DFT results

DFT-r2SCAN predicts that Re3Fe (Pm-3m, no. 221) has an enthalpy of formation of 0.11 eV/atom.

r2SCAN+rVV10 predicts that CaV2O4 (Pnma) has a magnetic moment per atom of 0.00 Bohr magnetons per atom.

DFT-r2SCAN predicts that Fe6Ga2N (P4/mmm, no. 123) has a max. atomic moment of 2.72 Bohr magnetons, a saturation magnetic polarisation Js of 0.62 T, a magnitude of the spin polarization at the Fermi level of 11 % and a lowest energy among non-FM spin configurations, referenced to FM of -31 meV per magnetic atom.

DFT-r2SCAN predicts that double perovskite Ba2NiMoO6 has a bulk modulus of 144 GPa.

PET-OMat corrected by r2SCAN, by classical dynamics predicts that ErCrF6 (Fm-3m, no. 225) has a mean coefficient of linear thermal expansion between 300 and 800 K of 0.7 ×10⁻⁶ K⁻¹.

DFT-HSE06 gives BaSb2O6 (P-31m) a calculated smallest valence-to-conduction band separation at the same k-point of 4.94 eV.

r2SCAN+rVV10 predicts that ZnGeAsP (I212121, no. 24) has a mass per unit volume of 4.84 g cm⁻³, an energy relative to competing phases of 7 meV per atom and an E_coh of 3.33 eV/atom.

r2SCAN+U gives 6H-BaFeO3 (P63/mmc, no. 194) a calculated electronic band gap of 0.00 eV.

DFT-r2SCAN predicts that Ca3Si4 (P63/m, no. 176) has a mass per unit volume of 2.47 g cm⁻³, an energy relative to competing phases of -1 meV per atom and an E_coh of 4.09 eV/atom.

DFT-r2SCAN predicts that a (211)-oriented surface of Ni2B (I4/mcm, no. 140) (nonmagnetic calculation) has a work function φ of 5.23 eV.

DFT-r2SCAN gives Li2SnS3 (C2/c, no. 15) a mass of sulfur liberated in step 1 relative to initial sample mass of 7.0 %.

DFT-r2SCAN gives Nb2BS (P63/mmc, no. 194) a mass per unit volume of 6.68 g cm⁻³, an energy relative to competing phases of -13 meV per atom, an E_coh of 6.50 eV/atom and a D(EF) of 0.32 per eV per atom.

DFT-r2SCAN predicts that Mg3Al (I4/mmm, no. 139) (nonmagnetic calculation) has a bulk modulus of 49 GPa.

PBEsol+DMFT at 600 K, paramagnetic predicts that Lu2V2O7 (P-1) (double counting: following, bands: pbesol, kelvin: 600) has a largest screened local moment along one axis from paramagnetic DMFT of 1.90 Bohr magnetons and a largest single-axis instantaneous local moment from dynamical mean-field theory of 2.18 Bohr magnetons.

r2SCAN+rVV10 predicts that a (010)-oriented surface of monoclinic NaSbS2 has a surface energy per unit area of 0.33 J/m^2.

r2SCAN+U gives a (110)-oriented surface of α-MnMoO4 a VBM depth below vacuum of 5.93 eV.

DFT-HSE06 gives ordered CdTe0.875S0.125 (F-43m, no. 216) a calculated electronic band gap of 1.30 eV.

r2SCAN+rVV10 gives a (001)-oriented surface of Tl3PmS3 (P21/m, no. 11) a surface energy per unit area of 0.17 J/m^2.

r2SCAN+D4 predicts that PtC8S4F12 (P21/c) has a modulus of rigidity (G) of 5 GPa and a Young's modulus E of 12 GPa.

DFT-r2SCAN gives florenskyite (TiFeP) an atomic volume of 12.6 Å^3/atom.

DFT-r2SCAN predicts that CsAlS2 (C2/c) has a magnetic moment per atom of 0.00 Bohr magnetons per atom.

DFT-HSE06 predicts that V3Si2O8 (Cmce, no. 64) has an enthalpy of formation of -2.77 eV/atom.

diffusion Monte Carlo on cohesion (with LDA's fixed nodes, against r2SCAN+rVV10) predicts that Sr2TeF2 (I4/mmm, no. 139) has a DMC correction to E_coh of -0.15 eV/atom.

PBEsol+DMFT at 600 K with a fixed double counting, paramagnetic gives Fe3Rh (P4/mmm, no. 123) a calculated paramagnetic-phase band gap from dynamical mean-field theory of 0.0 eV, a largest single-axis instantaneous local moment from dynamical mean-field theory of 2.71 Bohr magnetons and a largest screened local moment along one axis from paramagnetic DMFT of 2.43 Bohr magnetons.

GW (G0W0 from r2SCAN) gives K2HgGeTe4 (I-42m, no. 121) a calculated electronic band gap of 1.25 eV.

r2SCAN+DMFT at 600 K with U = 4 eV and a fixed double counting, paramagnetic gives Fe3CoGa (Cm, no. 8) (u: 4.0, double counting: fixed, bands: r2scan, kelvin: 600) a calculated paramagnetic-phase band gap from dynamical mean-field theory of 0.0 eV, a largest screened local moment along one axis from paramagnetic DMFT of 2.17 Bohr magnetons and a largest single-axis instantaneous local moment from dynamical mean-field theory of 2.54 Bohr magnetons.

DFT-r2SCAN gives ZrNb3C4 (R-3m, no. 166) an enthalpy of formation of -0.74 eV/atom.

r2SCAN+rVV10 predicts that a (100)-oriented surface of rock-salt PbSe (Fm-3m, no. 225) has a surface energy per unit area of 0.38 J/m^2.

r2SCAN+U gives Ba2Ag2VF12 (P-1, no. 2) a modulus of rigidity (G) of 16 GPa and a Young's modulus E of 42 GPa.

DFT-r2SCAN gives HgMoO4 (C2/c, no. 15) a modulus of rigidity (G) of 34 GPa and a Young's modulus E of 88 GPa.

DFT-HSE06 gives K2MgBr4 (Cmmm, no. 65) a calculated electronic band gap of 5.15 eV.

the RPA on the bulk modulus (on r2SCAN's orbitals) gives TiCoBi (F-43m) a B0 (RPA) of 128 GPa.